Calculated properties

We ran ωB97M-V//PBE0-D3(BJ) on the gas-phase reaction LaCp2(iBu) → LaCp2 + iBu (remark: not checked against measurements) and found that its bond dissociation enthalpy at 298 K is 273.3 kJ/mol, its Gibbs energy of reaction at 298 K and 1 bar is 222 kJ/mol, its Gibbs energy of reaction at 500 K and 1 bar is 184 kJ/mol and its Gibbs energy of reaction at 700 K and 1 bar is 146 kJ/mol.

When the gas-phase reaction Hf(NMe2)3(OMe) → Hf(NMe2)3 + OMe is calculated with CCSD(T)//PBE0-D3(BJ) (remark: not checked against measurements), the bond dissociation enthalpy at 298 K is 512.8 kJ/mol.

We ran ωB97M-V//PBE0-D3(BJ) on the gas-phase reaction AuMe(SMe2) → AuMe + Me2S (remark: this method missed its lab check) and found that its bond dissociation enthalpy at 298 K is 132.0 kJ/mol, its Gibbs energy of reaction at 298 K and 1 bar is 90 kJ/mol, its Gibbs energy of reaction at 500 K and 1 bar is 61 kJ/mol and its Gibbs energy of reaction at 700 K and 1 bar is 32 kJ/mol.

When the gas-phase reaction MoBr4 → MoBr3 + Br is calculated with PBE0-D3(BJ), the bond dissociation enthalpy at 298 K is 278.6 kJ/mol and the reaction entropy at 298 K and 1 bar is 142 J/(mol K).

When the gas-phase reaction ZrCl2(OiPr)2 → ZrCl(OiPr)2 + Cl is calculated with PBE0-D3(BJ) (remark: not checked against measurements), the bond dissociation enthalpy at 298 K is 494.5 kJ/mol and the reaction entropy at 298 K and 1 bar is 138 J/(mol K).

We ran ωB97M-V//PBE0-D3(BJ) on the gas-phase reaction SiCl2(py) → SiCl2 + pyridine (py: pyridine) (remark: not checked against measurements) and found that its bond dissociation enthalpy at 298 K is 99.0 kJ/mol, its Gibbs energy of reaction at 298 K and 1 bar is 50 kJ/mol, its Gibbs energy of reaction at 500 K and 1 bar is 16 kJ/mol and its Gibbs energy of reaction at 700 K and 1 bar is -18 kJ/mol.

We ran PBE0-D3(BJ) on the gas-phase reaction Si(CH2Ph)(NMe2)3 → Si(NMe2)3 + CH2Ph and found that its bond dissociation enthalpy at 298 K is 318.6 kJ/mol and its reaction entropy at 298 K and 1 bar is 210 J/(mol K).

When the gas-phase reaction SiCl(OH)3 → Si(OH)3 + Cl is calculated with PBE0-D3(BJ), the bond dissociation enthalpy at 298 K is 484.0 kJ/mol and the reaction entropy at 298 K and 1 bar is 140 J/(mol K).